Calculated properties

We ran PBEsol on rescaled r2SCAN geometries (VASP) on S on Ge's site at the extrinsic stacking fault on (111) in germanium (Ge) [Fd3̄m, no. 227] (q = 0) (remark: not checked against measurements; the reference site may not be converged; a lower structure may be missing) and found that its segregation energy at the site closest to the fault plane (negative = bound) is -0.130 eV and its segregation energy on the site near the fault that is lowest in r2SCAN but not in this method, negative if bound is -0.117 eV. When the band of the bend of OH bonded to Si (the lower in wavenumber of 2 such; 2 modes per cell) at the reacting site before the step Ta-O-H* + HfCl4 → Ta-O-HfCl3* + HCl (earlier: TaCl5 binds at O-H and loses Cl as HCl, then H2O replaces the grafted group's Cl with OH, releasing HCl (four times)) on Q³ α-cristobalite SiO₂(101) surface (4.9 SiOH nm⁻²) (1.6 nm² supercell) is calculated with rev-vdW-DF2 (remark: such values missed their lab check in r2SCAN+rVV10), the ω_harm (intensity-weighted mean) is 991 cm⁻¹. When AlH3(N(CH3)3) adsorbed on Al/Rh-terminated RhAl(110) precovered with 11.9 F per nm² (1.01 nm² surface supercell) is calculated with r2SCAN+rVV10//rev-vdW-DF2 (remark: the same calculation in rev-vdW-DF2 missed its lab check on clean surfaces; the surface itself rearranges; the layer rearranges into a lower form than its reference; an adsorbed state may be short-lived; it may split as it lands; the layer has a lower arrangement that the search missed; may include a further rebuilding of the surface), the ΔE_ads (negative for stable adsorption) is -4.89 eV. We ran HSE06 on r2SCAN geometries on an O atom (bonded to 1 Ga and 2 Zn; 2.89 Å from the defect) at interstitial H (charge +1; as a hydroxyl; nearest metals Zn at 2.4 Å, Zn at 2.4 Å, Zn at 2.6 Å, Ga at 2.7 Å and Zn at 2.7 Å) in Ga-Zn-O in the amorphous phase (Ga:Zn at. ratio 1:1) (remark: such values missed their lab check; a learned potential made the glass; includes a lasting rearrangement of the glass) and found that its C_Q(¹⁷O) is 5.35 MHz. We ran r2SCAN on HSE06 geometries on the Al_Zr-v_O associate in monoclinic zirconium oxide [P2₁/c, no. 14] (charge 0, spin 1/2, on the O site with 3 Zr at a mean 2.09 Å, about C1 symmetry, nucleus: O with 1 Al at 1.92 Å and 2 Zr at 2.04 to 2.07 Å, 3.7 Å from the atom with the most spin) (remark: in a test radical the isotropic part was over 25% off the all-electron value) and found that its isotropic hyperfine parameter a for ¹⁷O is -13.5 MHz and its uniaxial hyperfine constant b of the oxygen-17 nucleus (A∥ = a + 2b) is -2.49 MHz. When an ordered monolayer of the amine C12H27N (R-NH2 → RNH2*, R = dodecyl) on pristine (101̄0) face of AlN is calculated with BEEF-vdW on rev-vdW-DF2 geometries (remark: not checked against measurements; a small difference, which magnifies errors; at one density or more, protons moved, so the layer isn't quite the equation's product), the reaction energy ΔEr per molecule inserted into the monolayer (from 2.59 to 3.24 molecules/nm², negative if downhill) is -2.7 eV and the reaction energy ΔEr per molecule inserted into the monolayer (from 3.24 to 4.32 molecules/nm², negative if downhill) is -2.4 eV. When I adatom on the Ir(111) surface with an initial F areal density of 13.6 nm⁻² (1.03 nm² surface supercell) is calculated with rev-vdW-DF2, the net adsorbate charge (Bader partitioning of the electron density) is 0.62 e, the Δφ on adsorption is -0.94 eV and the highest harmonic vibrational frequency of the adsorbate is 139 cm⁻¹. We ran r²SCAN on an O atom (bonded to 1 In and 2 Ga; 3.55 Å from the defect) at an O vacancy with one H 2.6 Å away (charge -1; as H on metal; the missing O was bonded to 1 In and 2 Ga; the metals nearest to the vacant site are Ga at 1.4 Å, In at 1.9 Å, Ga at 2.1 Å, Zn at 3.1 Å and Ga at 3.4 Å) in amorphous In-Ga-Zn oxide (In:Ga:Zn = 1:4:1) (remark: not checked against measurements; a learned potential made the glass; metals trap two of the electrons, and in HSE06 such forms are almost never as stable as charge +1; without the cell's charged background, about 0.2 eV higher per unit of positive charge; with the core hole its sign may differ) and found that its initial-state O 1s core-level binding energy shift relative to the O average in the defect-free film is -0.18 eV and its initial-state O 1s core-level binding energy shift relative to the same atom in the defect-free structure is -0.13 eV. We ran ωB97M-V/C-PCM//B3LYP-D4 on the rupture of the Si–N linkage of Si(NHSiH₃)₂(NH₂)-NH₂, a molecular model of silicon nitride, by HF together with HCl in aqueous medium (3 extra explicit H2O, [preassociated etchant] = 1 M, associative mechanism) (remark: this method missed its lab check; the change with temperature is unreliable; ωB97M-V's Si-N barriers are far below those from measured etch rates) and found that its common logarithm of the transition-state theory (TST) rate per bond per second with 1 molar pre-associated etchant at 80 °C is 4.7. We ran HSE06 on polar orthorhombic (Pca21) HfO2 with Se on 1.56% of the anion sites (stress-free, Hf32O63Se cell, single domain, axis 1 the long one and 3 along the polarization as counted from fluorite) (remark: not checked against measurements) and found that its stiffness coefficient C11 is 365 GPa, its stiffness coefficient C22 is 402 GPa, its stiffness coefficient C33 is 392 GPa, its stiffness coefficient C23 is 129 GPa, its stiffness coefficient C13 is 100 GPa and its stiffness coefficient C12 is 142 GPa. We ran r²SCAN on an O atom (bonded to 3 In; 3.22 Å from the defect) at an O vacancy holding two H (charge +2; as one H on metal and a hydroxyl; the missing O was bonded to 2 In and 1 Zn; nearest metals Zn at 1.8 Å, In at 2.2 Å, In at 2.5 Å, In at 3.4 Å and In at 3.4 Å) in In-Zn-O in the amorphous phase (In:Zn at. ratio 5:1) (remark: such values missed their lab check; a learned potential made the glass) and found that its C_Q(¹⁷O) is 5.38 MHz and its quadrupolar asymmetry is 0.20. We ran DD-r2SCAN on the Li_Ga-Mg_Ga associate in α-gallium(III) nitride (μ_tot(q = -2) = 1 μB, μ_tot(q = -3) = 0 μB) (remark: the pair isn't bound at some charges; such values missed their lab check) and found that its vertical emission energy for radiative electron capture at charge state -2 is 0.61 eV, its vertical photoionisation energy for electron release from charge state -3 is 2.14 eV, its vertical optical emission energy, defect to valence band, charge -3 before capture is 1.55 eV and its vertical photoionization energy for hole emission from charge state -2 is 3.08 eV. When the etch step (*GeH)(*Si)2Si(OH) + HCl(g) → (*GeH)(*Si)2SiCl + H2O(g) (HCl replacing OH) on Si₀.₅Ge₀.₅(100) with each Si–Ge dimer capped by OH at Si and H at Ge, alternating sides along the row (silicon atom with starting bonds of 1.66 Å to oxygen, 2.35 and 2.36 Å to silicon and 2.47 Å to germanium, losing the 1.66 Å bond, 1.22 nm² simulation cell) is calculated with transition-state theory on HSE06-D3(BJ)//r2SCAN+rVV10 with a CCSD(T) cluster correction (remark: r2SCAN+rVV10 missed its lab check on barriers; one random arrangement of the alloy), the log10 of the reaction rate per free site in s⁻¹ from the gas phase at 1 Torr and 25 °C is -8.6, the log10 of the reaction rate per free site in s⁻¹ from the gas phase at 1 Torr and 250 °C is -3.9, the log10 of the reaction rate per free site in s⁻¹ from the gas phase at 1 Torr and 600 °C is -1.3, the log10 of the elementary-step rate constant in s⁻¹ from the adsorbed state at T = 25 °C is -4.8, the log10 of the elementary-step rate constant in s⁻¹ from the adsorbed state at T = 250 °C is 2.5 and the log10 of the elementary-step rate constant in s⁻¹ from the adsorbed state at T = 600 °C is 6.3. When Al in place of Hf at the 180° domain wall on (010) in polar orthorhombic (Pca21) HfO2 (with the tetragonal pattern kept and the polar layers in register, at -1% biaxial strain across the polar axis, charge -1, defect at (0, 0, 0) of the non-polar parent's cell, one defect per 53 Å² of wall, wall moving with oxygen staying in its cation tetrahedron) is calculated with r2SCAN+rVV10 (remark: not checked against measurements), the pristine-wall migration barrier for the same area of wall is 0.213 eV. We ran PBEsol on r2SCAN+rVV10 geometries on a shorted capacitor of polar (Pca21) Hf0.5Zr0.5O2 (001) between Ag(110) electrodes (8 cation planes thick, ordered alloy, fcc Ag strained to fit the film, abrupt single-domain model, polarization counted from cubic fluorite) (remark: the same calculation in r2SCAN+rVV10 missed its lab check; the electrode is strained by up to 6.8%; an electrode reconstructed; includes any change in the interface's bonding) and found that its change in electron barrier height on polarisation reversal (pointing away from the electrode minus towards it) is 0.49 eV. We ran HSE06 on a silicon-on-carbon antisite complexed with substitutional vanadium on the silicon site in 4H-carborundum (4H polytype, charge +2, spin 1/2, on the hexagonal site of C and the hexagonal site of Si, about Cs symmetry, nucleus: C with 4 Si at 1.86 to 1.89 Å, 4.03 Å from the atom with the most spin) and found that its carbon-13 contact hyperfine coupling is 5.01 MHz, its ¹³C anisotropic hyperfine parameter b (A∥ = a + 2b) is 0.91 MHz, its integrated spin magnetization in the atom's Voronoi volume is 0.007 electrons, its integrated s spin density inside the atomic PAW sphere is 0.001 electrons and its integrated p spin density inside the atomic PAW sphere is 0.004 electrons.